Simulation summary

* polar orthorhombic (Pca21) HfO₂ with Sn on 12.5% of the cation sites, stress-free, one quasi-random Hf28Sn4O64 cell, uniform polarization reversal with oxygen crossing the cation planes, through Pbcm: LDA (remark: the same calculation in r2SCAN+rVV10 missed its lab check; real films switch at far lower fields) intrinsic coercive field from max. dE/dP along the path, forward switching 17.3 MV/cm, theoretical intrinsic coercivity from the steepest slope of the polarization-reversal path, backward 17.3 MV/cm
* O-site N in amorphous Ga-Zn mixed oxide ([Ga]:[Zn] = 1:1), at an O site originally bonded to Ga at 1.83 Å, Zn at 1.97 Å, Zn at 2.07 Å, Zn at 2.31 Å: HSE (remark: a learned potential made the glass; not checked against measurements, and a related check on crystals missed; one site in one model) transition level ε(+/-) measured from the VBM 1.54 eV
* perovskite (BaTiO₃)_8 cell with Y occupying 2 of the Ba positions and 1 more left vacant, lowest arrangement found, stress-free, space group P4mm, pseudocubic axes a ≤ b ≤ c, single domain at 0 K and fixed strain: GGA-PBEsol (remark: the same calculation in r2SCAN+rVV10 missed its lab check; functionals give different forms of the perovskite cell; the cell is polar, so this may be a frozen ferroelectric's response) ⟨ε_s⟩ 40.7, static relative permittivity along the a axis 52.6, b-axis static dielectric constant 52.6, static dielectric constant along c 16.8
* HfO₂ in the polar orthorhombic Pca2_1 phase, (101) film at +2% biaxial strain: r²SCAN+rVV10 (remark: not checked against measurements) a-axis length 5.242 Å, unit-cell parameter b 5.119 Å, lattice parameter c 5.053 Å
* Al₂Cl₆ on hydroxylated α-cristobalite SiO₂(101) with 4.9 Q3 silanols per nm², coverage 0.61 per nm², intact: r²SCAN+rVV10 (remark: partly dissociated, with a bond stretched by over 18%; at best metastable, as a reacted form is lower in r2SCAN+rVV10) E_def(surface) 0.71 eV, adsorbate deformation energy 1.58 eV, interaction energy of the deformed adsorbate and surface -3.66 eV, dispersion component of the adsorption energy from the nonlocal correlation functional -0.43 eV
* polar orthorhombic (Pca21) HfO2 with N on 3.12% of the anion sites and F on 3.12% of the anion sites, stress-free, Hf32O60N2F2 cell: r²SCAN (remark: not checked against measurements) ε_∞ (mean) 4.73
* gaseous [V(iPr)4]2: ωB97M-V//PBE0-D3(BJ) (remark: spin-contaminated; a ground state's spin is unsure) spin multiplicity of the ground state 1
* diamond cubic Si (#227), C_Si-V_Si associate, in the lowest form on its migration path: DD-r²SCAN (remark: a rival form or path lies close; the same calculation in r2SCAN missed its lab check) Ω_rel at q = 0 -28.5 Å³
* clean molybdenum (110) surface, reaction EtI → I* + C2H5* (EtI = iodoethane), 1.12 nm² cell: RPBE//r²SCAN+rVV10 (remark: not checked against measurements) reaction energy with the products still adsorbed, referenced to the separated reactants -2.08 eV
* corundum (Al₂O₃), Fᵢ, charge -1, no free-carrier scattering, 1e20 defects/cm³: PBEsol (partly with r²SCAN force constants) + T-matrix and Boltzmann transport (remark: the same calculation in r2SCAN missed its lab check on dopants that give free carriers; the defect's scattering is probably a little low) κ_lat perpendicular to c at 300 K 30.4 W/(m K), phonon thermal conductivity parallel to the c-axis at T = 300 K 31.1 W/(m K)
* hafnium telluride HfTe₃ (#11), r2SCAN structure, axes b < a < c: PBEsol + Boltzmann transport with a constant mean free path (remark: the same calculation in r2SCAN missed its lab check; without dispersion, so weakly bound layers or chains may lie too far apart; so anisotropic that a polycrystal's value can lie far from the mean; numerically unsure, as it hardly conducts in one direction) direction-averaged ordinary low-field Hall coefficient R_H at 295 K (negative for electrons) -10.4 ×10⁻¹⁰ m³/C
* low-density a-InGaZnO₄ (ρ = 5.53 g/cm³), O atom (bonded to 2 In and 2 Zn; 3.43 Å from the defect) at interstitial H (charge +1; as a hydroxyl; nearest metals Zn at 2.4 Å, In at 2.6 Å, In at 2.7 Å, Ga at 2.9 Å and In at 3.4 Å): r²SCAN (remark: such values missed their lab check; a learned potential made the glass; includes a lasting rearrangement of the glass) C_Q(¹⁷O) -1.42 MHz, electric field gradient asymmetry parameter 0.48
* HMe-amd adsorbed on Ni-terminated δ-Ni2Si(100) (axes b < a < c), HMe-amd: N,N'-dimethylacetamidine: detailed balance with unit sticking on rev-vdW-DF2 (remark: this method missed its lab check on binding energies) log10 of the desorption rate constant in s⁻¹ at 200 °C -1.5, log10 of the desorption rate constant in s⁻¹ at 300 °C 2.0, log10 of the desorption rate constant in s⁻¹ at 400 °C 4.4
* dissociation of gaseous SnHF₂⁺ into SnHF and F⁺: ωB97M-V//ωB97X-D3(BJ) (remark: not checked against measurements) ΔE_diss(0 K) 11.99 eV
* clean tungsten (110) surface, bis(diethylamino)silane adsorbed on a full inhibitor layer of aniline (bound by aniline → C6H6N* + ½ H2; 2.0 per nm²), less one molecule per cell,, 1.48 nm² cell, gas at 10 Pa: transition-state theory on r²SCAN+rVV10 (remark: not checked against measurements; with estimated vibrations) log10 of the equilibrium fractional coverage by the intact molecule at 250 °C, ignoring reactions 0.0
* Pb2ZrTiO6 (R3m), Zn on Zr's site, with the pure elements as reservoirs: HSE (remark: a hybrid suits this metal reservoir poorly; not checked against measurements) formation energy for E_F in the middle of the band gap 6.31 eV, most stable charge state with the Fermi level at midgap -2 e, charge-state -2 formation energy (E_F at the VB maximum) 10.24 eV
* adsorbate-free Ru(0001), C atom (bonded to 3 H and C) of intact adsorbed SiMe3(OEt), coverage 0.99 per nm²: r²SCAN ΔSCF on r²SCAN+rVV10 geometries (remark: its lab check passed, but had no case like this; at best metastable, as a reacted form is lower) C 1s core-level binding energy relative to E_F (calibrated against one experimental peak) 284.77 eV
* fragmentation of an isolated CoBr(CO)₃ molecule into CoBr(CO)₂⁻ and CO upon electron attachment: B2GP-PLYP-D3(BJ)//ωB97X-D3(BJ) (remark: not checked against measurements; a ground state's spin is unsure) thermochemical threshold at 0 K -0.37 eV
* amorphous Si2N2O with 1.7 NH2, 3.4 OH and 3.4 NH per nm², reaction O-H* + Si2H6 → O-SiH3* + SiH4, 1.18 nm² cell: r²SCAN+rVV10 (remark: one patch of a glass that a learned potential made; the slab has a lower form) H–Si separation at the saddle point for the bond that forms 2.18 Å, Si–O separation at the saddle point for the bond that forms 1.80 Å, d_TS(O–H) of the bond cleaved in the reaction 1.05 Å, Si-Si separation in the transition state, bond broken in the reaction 2.74 Å, lower bound on the imaginary frequency of the transition state 421 cm-1
* the reaction SiH(CH3)2* → Si(CH3)2* + H* on Ni(111): rev-vdW-DF2 (remark: this method missed its lab check) energy barrier for the surface reaction from the adsorbed initial state 0.01 eV
* β-Si3N4(0001) with 6.0 NH2 and 6.0 NH per nm², reaction N-HfCl3* + N2H4 → N-HfCl2(NHNH2)* + HCl (co-reactant's ligand exchange; following N-H* + HfCl4 → N-HfCl3* + HCl; the grafted Hf is bonded to one N and three NH2 of the surface), 1.50 nm² cell: transition-state theory on r²SCAN+rVV10 (remark: this method missed its lab check on barriers; a higher saddle may lie on the way; the products lie above the transition state) common logarithm of the rate constant in s⁻¹ for going from an intermediate over the barrier at 300 °C 3.0, common logarithm of the rate constant in s⁻¹ for going from an intermediate over the barrier at 400 °C 4.5
* SiC (#186), cleavage along the (0001) plane, 4H polytype, cut between atomic planes 1.89 Å apart, with Si outermost on one side and C on the other: r²SCAN+rVV10 on r²SCAN geometries (remark: not checked against measurements) σ_max of the rigid traction–separation curve (estimated at the r²SCAN peak position) 58.2 GPa
* *Rh(CH₂CHCH₂)₂ → *Rh(CH₂CHCH₂)(CH₂CHCH) + *H over Rh(211): rev-vdW-DF2 (remark: this method missed its lab check) energy barrier for the surface reaction from the adsorbed initial state 0.56 eV
* bare C54-phase TiSi₂(001), surface Ti atom (bonded to H and 8 Si, and to C and Pt of the adsorbate; level with the adsorbate-free surface's top heavy atom) beside reacted Pt(MeCp)Me3 (split into C3H9Pt (on Si and Ti) and C6H7 (on Ti)), coverage 0.64 per nm²: r²SCAN on r²SCAN+rVV10 geometries (remark: the thin slab distorts; the surface is metastable, as it has a lower form; other products may be lower) net Bader charge of the titanium atom in the ground state 1.32 e, Ti Bader charge (core-hole state, incl. hole charge) 0.91 e